Q: What does r2SCAN give for In on C's site in V2AlC (space group P63/mmc)?
A: The magnetic moment of In is 0 μB, the relaxation volume is 26.0 Å³, the shortest In-V distance is 2.36 Å, the shortest In-Al distance is 3.00 Å and the shortest In-C distance is 3.05 Å.